crystal	symmetry	case	experimental value	method	remark	result
zinc-blende ZnO	-	+1.12% shear strain between [110] and [001]	unstrained ZnO (zinc blende, F-43m): band gap = 3.27 eV	HSE06	-	theoretical smallest direct gap 2.377 eV; median energy of the optical transitions 9.121 eV
Sc2AuSi3	P-6m2, no. 187	-	-	r2SCAN	doubtful: it relaxed to a cell whose proportions differ from the given one's by over 8%	density of states within about 0.2 eV of the Fermi level 0.415 states/eV per atom
Pb5SnSe6	P-3m1, no. 164	+3% uniaxial strain along [0001], other dimensions held	-	HSE06	-	theoretical smallest direct gap 0.680 eV; energy relative to the unstrained cell 6.138 meV/atom; uniaxial stress, positive in tension 2.256 GPa
MoNi7	P-6m2, no. 187	+1% biaxial strain in the (0001) plane	-	HSE06	-	density of states within about 0.2 eV of the Fermi level 0.539 states/eV per atom; energy relative to the unstrained cell 2.753 meV/atom; mean in-plane stress, positive in tension 3.974 GPa
NaIBr2	R-3m, no. 166	-	-	SCAN	-	hole mass (harmonic mean over directions) 1.510 m_e
In2BSbAs2	Imm2	-1% uniaxial strain along [100]	-	PET-MAD-S 1.6 (machine-learned potential)	-	energy relative to the unstrained cell 0.609 meV/atom; uniaxial stress, positive in tension -0.658 GPa
YAuOTe	Cmme	-	-	SevenNet-l3i5 (machine-learned potential)	without LO-TO splitting	highest zone-center phonon 432 cm⁻¹
LaGeTe3	P-31m, no. 162	-	-	r2SCAN+D3(BJ)	-	electron effective mass 0.48 electron masses
Nb2CoMo6	C2/m	-	-	PBEsol	-	magnetic moment 0.19 μB per atom
Ba3Pd2Zn2	Immm, no. 71	-	-	LDA	-	density of states within about 0.2 eV of the Fermi level 0.585 states/eV per atom
CsRbAgBi	Ama2, no. 40	-	-	PBEsol	without LO-TO splitting	highest zone-center phonon 168 cm⁻¹
CdAlBSnO6	R3	-	-	PET-OMat-S (machine-learned potential)	-	volume 12.0 Å³ per atom